DFT results

InGaZnO4 (space group P2/m), Pt on Ga's site, Ga and Zn ordered in rows, charge +2, spin 1/2, about C1 symmetry by PBEsol on HSE06 geometries -> net spin on all the Ga atoms 0.02 electrons, net spin on all the In atoms 0.00 electrons, net spin on all the O atoms 0.56 electrons, net spin on all the Pt atoms 0.39 electrons, net spin on all the Zn atoms 0.04 electrons
clean GaN(000-1)-2×2 with Ga adatoms, neutral O atom on N's site, 1.05 nm² cell by r²SCAN+rVV10 (remark: includes a rearrangement of the surface; the polar slab has an unscreened field; the reference has a trapped carrier, so it depends on that one's depth) -> mean length of the O atom's bonds to the host (in the top atomic layer (a site that bears an adatom)) 1.92 Å, mean length of the O atom's bonds to the host (in the third atomic layer) 1.94 Å
HNEtMe adsorbed on bare RuAl(110), associative (non-dissociative) adsorption at 1.00 nm⁻² by r²SCAN+rVV10 -> deformation energy of the surface 0.09 eV, deformation energy of the adsorbate 0.10 eV, interaction energy of the deformed adsorbate and surface -1.68 eV, nonlocal dispersion term of the adsorption energy -0.41 eV
monoclinic ZrO2 (space group P21/c), vacancy of O next to a vacancy of O, charge -1, spin 1/2, on the O site with 4 Zr at a mean 2.21 Å and the O site with 4 Zr at a mean 2.21 Å, about Ci symmetry, nucleus: O with 3 Zr at 2.05 to 2.13 Å, 3.66 Å from the atom with the most spin, mean of 2 alike by HSE06 hybrid DFT -> principal ¹⁷O hyperfine value (smallest in size) -1.80 MHz, principal ¹⁷O hyperfine value (middle in size) -1.96 MHz, principal ¹⁷O hyperfine value (largest in size) -6.44 MHz, core-polarization part of the isotropic ¹⁷O hyperfine coupling 0.97 MHz
a-InGaZnO (In:Ga:Zn = 1:1:4), O atom (bonded to 1 In and 2 Zn; 3.69 Å from the defect) at interstitial H (charge -1; as a hydroxyl; nearest metals Zn at 2.4 Å, Zn at 2.4 Å, Ga at 3.1 Å, In at 3.4 Å and Ga at 3.4 Å) by LAK on r²SCAN geometries (remark: such values missed their lab check; a learned potential made the glass; metals trap two of the electrons, and in HSE06 such forms are almost never as stable as charge +1) -> quadrupole coupling C_Q of ¹⁷O 4.29 MHz
otherwise hydrogen-terminated Si(001) 2x1 surface, reaction Ge2H6(g) → Ge2H5* + H* (dissociative adsorption) at neighbouring atoms of two dimers in one row (bare Si and bare Si), A = 2.36 nm² per surface cell by r²SCAN+rVV10 (remark: this method missed its lab check on barriers; the saddle may be that of another motion) -> activation barrier (from the adsorbed state) 0.07 eV, transition-state energy (relative to the separated reactants) -0.35 eV, reverse barrier 2.38 eV, overall barrier (largest rise from any state to a later one) 0.07 eV
SiH3 adsorbate on the Si termination of TiSi2(111) (C54 structure) with an existing titanium adlayer of 17.6 atoms nm⁻², in-plane cell area 1.36 nm² by rev-vdW-DF2 (remark: this method missed its lab check on clean surfaces; the program warned about an electronic state; an adsorbed state may be short-lived) -> formation energy (against SiH4(g) and H2(g)) -2.10 eV, change in adsorption energy from the clean surface (positive if weaker) -1.69 eV
substitutional chlorine impurity (Cl_O) in an amorphous oxide of In and Ga in the atomic ratio 2:1, charge +1, as a chloride ion, with Cl bonded to In at 2.50 Å, In at 2.55 Å, In at 2.58 Å by r2SCAN meta-GGA (remark: a learned potential made the glass) -> highest harmonic wavenumber of the defect's atoms, with the host held 314 cm-1, Bader charge of that Cl -0.65 e
Si0.5Ge0.5(100)-(2×1), with one H on each dimer atom, Mo atom (in Cl2HMoO; bonded to O, H and 2 Cl, and to Ge of the surface) of reacted MoO2Cl2 (split into Cl2HMoO (with H from the slab, on Ge) and O (on Si)), coverage 0.82 per nm² by r²SCAN on r²SCAN+rVV10 geometries (remark: one random arrangement of the alloy; other products may be lower) -> Bader charge of Mo (ground state) 1.83 e
fluorine incorporated substitutionally at one lattice site 4.0 Å into ferromagnetic nickel from its (111) surface by rev-vdW-DF2 -> height of F above the clean surface's top atoms -4.28 Å, displacement of F from the lattice site 0.27 Å, distance from F to the nearest Ni 2.29 Å, Bader charge of F -0.71 e, change in the slab's magnetic moment 0.1 μB, largest displacement of a host atom 0.04 Å
Zn and Zr co-doped wurtzite Al0.75Sc0.25N (2.08% and 2.08% of cation sites, respectively), cell and ions relaxed to zero stress, one Al34Sc12ZrZnN48 SQS cell, single ferroelectric domain by r²SCAN+rVV10 (remark: not checked against measurements) -> piezoelectric constant e33 2.23 C/m², piezoelectric constant e31 -0.70 C/m², piezoelectric constant e15 -0.29 C/m², piezoelectric constant e31,f of a clamped film -1.88 C/m²
cyclo[CH(SiI)CHCHCHCH]* → cyclo[CH(Si)CHCHCHCH]* + I* on Si-terminated tetragonal MoSi2(112) by harmonic transition-state theory on optB88-vdW//rev-vdW-DF2 (remark: the same calculation in rev-vdW-DF2 missed its lab check on barriers; close to its periodic image, so may depend on the cell's size; the saddle is mainly another motion than the bond's breaking) -> log10 of the forward rate constant in s⁻¹ (200 °C) 7.4, log10 of the forward rate constant in s⁻¹ (300 °C) 8.5, log10 of the forward rate constant in s⁻¹ (400 °C) 9.3, log10 of the backward rate constant in s⁻¹ (300 °C, per site at unit coverages) 8.4
(0001) facet of hexagonal wurtzite ZnO hydroxylated to 5.6 bridging OH sites per nm², band of the symmetric Si-C stretch of CH3 bonded to Si (one mode per cell) at the reacting site after the step O-H* + SiMe3(NMe2) → O-SiMe3* + HNMe2, in-plane cell area of 1.1 nm² by rev-vdW-DF2 (remark: not checked against measurements; the slab has an unscreened polarization field; the product may have lower forms) -> infrared intensity (per cell, field normal to the surface) 0.0 km/mol
gaseous ZrCpH⁻, quartet, anion of: (cyclopentadienyl)hydridozirconium by B2GP-PLYP-D3(BJ)//ωB97X-D3(BJ) (remark: the doublet is spin-contaminated, so the true gap may differ much; a ground state's spin is unsure) -> electronic energy of the doublet relative to the quartet 0.15 eV
Co(CO)(NO)* → Co(CO)* + NO* on Si-terminated CoSi2(111) by harmonic transition-state theory on RPBE//rev-vdW-DF2 (remark: the saddle has no imaginary mode on a rigid slab) -> log10 of the forward rate constant in s⁻¹ (200 °C) 10.6, log10 of the forward rate constant in s⁻¹ (300 °C) 11.1, log10 of the forward rate constant in s⁻¹ (400 °C) 11.5, log10 of the backward rate constant in s⁻¹ (300 °C, per site at unit coverages) 8.8
SiOCH, modeled as methylated amorphous SiO2 with 2.8 Si-CH3 and 1.4 OH per nm², reaction O-[C4H12NSi]* + Ru(EtCp)(dmpd) → O-Ru(EtCp)* + [C4H12NSi]dmpd (Ru(EtCp)(dmpd) = (2,4-dimethylpentadienyl)(ethylcyclopentadienyl)ruthenium) at a full inhibitor layer of bis(dimethylamino)dimethylsilane (bound by SiMe2(NMe2)2 + H* → SiC4H12N* + C2H7N; 0.7 per nm²), A = 1.45 nm² per cell by optB88-vdW//r²SCAN+rVV10 (remark: not checked against measurements; a higher saddle may lie on the way; one patch of a glass that a learned potential made; the slab may have a lower form) -> transition-state energy (relative to the separated reactants) 2.26 eV, activation barrier (from the adsorbed state) 3.24 eV
OH-terminated amorphous HfO2 (6.7 OH nm⁻²), surface Hf atom (bonded to 6 O, and to N of the adsorbate; 3.2 Å below the adsorbate-free surface's top heavy atom) beside intact adsorbed HNMe2, adsorption density 0.84 nm⁻² by HSE06 ΔSCF on r²SCAN+rVV10 geometries (remark: its lab check passed, but had no case like this; one small patch, and a learned potential made the glass; less sure for a transition metal in a compound) -> core-level Hf 4f7/2 binding-energy shift (relative to the substrate's own line) 0.20 eV
the reaction AlH(N(CH3)3)* → AlH* + N(CH3)3* on Al-terminated γ-TiAl(110) by harmonic transition-state theory on rev-vdW-DF2 (remark: this method missed its lab check on barriers) -> log10 of the forward rate constant in s⁻¹ (200 °C) 9.8, log10 of the forward rate constant in s⁻¹ (300 °C) 10.4, log10 of the forward rate constant in s⁻¹ (400 °C) 10.9, log10 of the backward rate constant in s⁻¹ (300 °C, per site at unit coverages) 7.5
gaseous ZnMe(OtBu), name: (tert-butoxo)(methyl)zinc by binary-encounter-Bethe (BEB) theory on Hartree-Fock orbitals with an ωB97M-V threshold (remark: not checked against measurements) -> total electron-impact ionization cross section at 10 eV 0.119 Å², total electron-impact ionization cross section at 12 eV 0.525 Å², total electron-impact ionization cross section at 15 eV 1.81 Å², total electron-impact ionization cross section at 20 eV 5.53 Å², total electron-impact ionization cross section at 30 eV 11.2 Å², total electron-impact ionization cross section at 50 eV 16.2 Å²
L12 TaIr3 (space group Pm-3m) by RPBE + Boltzmann transport with electron-phonon scattering (remark: the same calculation in r2SCAN missed its lab check on Hall coefficients for a constant mean free path) -> ordinary weak-field Hall coefficient at 295 K (negative if electron-like) 4.61 ×10⁻¹⁰ m³/C, phonon-limited Hall mobility at 295 K 52 cm²/(V s)
amorphous SiO2 with an orthorhombic Hf0.5Zr0.5O2(100) overlayer, O atom (bonded to 3 Si at 1.80 to 1.86 Å; 4.7 Å from the defect's centre; 4.7 Å into the amorphous SiO2 from the interface) at an O vacancy (charge +2; 4.6 Å into the amorphous SiO2 from the interface) in a stack by PBEsol ΔSCF on HSE06 geometries (remark: atoms' shifts narrowly missed their lab check; one small model of the interface; the alloy is an ordered stand-in; atoms move off their sites; includes this model's interface dipole) -> final-state (screening) part of the O 1s shift (relative to the mean line inside the orthorhombic Hf0.5Zr0.5O2 without the defect) 1.10 eV
tetragonal Cd1 Zr1 (space group #129), cell and coordinates from the r²SCAN meta-GGA by LAK -> product ρλ of resistivity and mean free path (constant mean free path, along a) 11.2 ×10⁻¹⁶ Ω m², product ρλ of resistivity and mean free path (constant mean free path, along c) 22.5 ×10⁻¹⁶ Ω m², product ρλ of resistivity and mean free path (constant mean free path, from the conductivity's mean over directions) 13.5 ×10⁻¹⁶ Ω m²
tungsten adatom on a free-standing trigonal-prismatic (2H) WTe2 monolayer by HSE06 hybrid DFT -> most stable charge with Fermi level in mid gap 0.00 e, highest stable charge 1 e, lowest stable charge 0.00 e
As substituting for Si at the Σ5 (310)[001] symmetric tilt grain boundary in fluorite NiSi2, one solute atom per 0.92 nm² by RPBE (remark: not checked against measurements; the fracture surfaces are metastable; the cut leaves faces that lie above the crystal's plain ones) -> Rice-Wang change in the work of separation per solute atom (negative if embrittling) (solute left where the cleavage finds it) -0.45 eV